Computed values

According to transition-state theory on HSE06-D3(BJ)//r2SCAN+rVV10, Hf(NO3)4 adsorbed on a full inhibitor layer of acetic acid (bound by AcOH + NH2* → C2H3O2* + NH3; 4.3 per nm²) on NH2/NH-terminated amorphous Si3N4 (4.3 NH2/nm², 4.3 NH/nm²) (supercell area 1.16 nm², p_gas = 10 Pa) (remark: not checked against measurements; one patch of a glass that a learned potential made; the slab has a lower form; with estimated vibrations) has a log10 of the equilibrium fractional coverage by the intact molecule at 250 °C, ignoring reactions of -6.0.
According to transition-state theory on optB88-vdW//r2SCAN+rVV10, HfI4 adsorbed on amorphous SiO2 with 4.1 OH per 100 Å² of surface (supercell area 1.45 nm², p_gas = 10 Pa) (remark: not checked against measurements; one patch of a glass that a learned potential made; the reference surface relaxed to a lower form; the slab has a lower form) has a log10 of the equilibrium fractional coverage by the intact molecule at 250 °C, ignoring reactions of -2.4.
At the transition-state theory on rev-vdW-DF2//r2SCAN+rVV10 level, trimethoxy(propyl)silane adsorbed on bare (100) face of TiN (supercell area 1.16 nm², p_gas = 10 Pa) (remark: not checked against measurements; crowded by its periodic images) shows a log10 of the equilibrium fractional coverage by the intact molecule at 250 °C, ignoring reactions of -0.6.
According to transition-state theory on optB88-vdW//r2SCAN+rVV10, tetrakis(ethylmethylamido)hafnium adsorbed on a full inhibitor layer of ethanol (bound by EtOH → C2H5O* + ½ H2; 4.7 per nm²) on bare Cu(111) surface (supercell area 1.48 nm², p_gas = 10 Pa) (remark: not checked against measurements; with estimated vibrations) has a log10 of the equilibrium fractional coverage by the intact molecule at 250 °C, ignoring reactions of -8.2.
At the transition-state theory on r2SCAN+rVV10 level, tetrakis(dimethylamido)hafnium adsorbed on a full inhibitor layer of acetylacetone (enol) (bound by Hacac + OH* → C5H7O2* + H2O; 2.0 per nm²), less one molecule per cell, on amorphous TiO2 with 4.1 OH per 100 Å² of surface (supercell area 1.46 nm², p_gas = 10 Pa) (remark: not checked against measurements; one patch of a glass that a learned potential made; with estimated vibrations) shows a log10 of the equilibrium fractional coverage by the intact molecule at 250 °C, ignoring reactions of -3.5.
At the transition-state theory on r2SCAN+rVV10 level, bis(ethylbenzene)molybdenum adsorbed on a full inhibitor layer of butanal (bound by butanal → C4H7O* + ½ H2; 5.9 per nm²) on bare Mo(110) (1.54 nm² cell, gas at 10 Pa) (remark: not checked against measurements; with estimated vibrations) shows a log10 of the equilibrium fractional coverage by the intact molecule at 250 °C, ignoring reactions of -9.0.
At the transition-state theory on r2SCAN+rVV10 level, H2O adsorbed on a full inhibitor layer of 3-hexyne (bound by hexyne + H* → C6H11*; 3.0 per nm²) on hydroxylated monoclinic ZrO2(-111) with 4.5 bridging OH nm⁻² (supercell area 1.33 nm², p_gas = 10 Pa) (remark: this method missed its lab check on layers' densities and losses) shows a log10 of the equilibrium fractional coverage by the intact molecule at 250 °C, ignoring reactions of -1.1.
At the transition-state theory on r2SCAN+rVV10 level, tricarbonyl(trimethylenemethane)ruthenium adsorbed on a-Al2O3 with 7.2 F/nm² (supercell area 1.11 nm², p_gas = 10 Pa) (remark: not checked against measurements; one patch of a glass that a learned potential made; the slab has a lower form) shows a log10 of the equilibrium fractional coverage by the intact molecule at 250 °C, ignoring reactions of -4.0.